First-principles data

sillenite TiBi₁₂O₂₀, F_{O}, 8c (0.19, 0.19, 0.19) / HSE06 / charge-state transition level (+1/−1) referenced to the VBM: 3.36 eV / charge-state transition level (+1/−1) under the CBM: 0.16 eV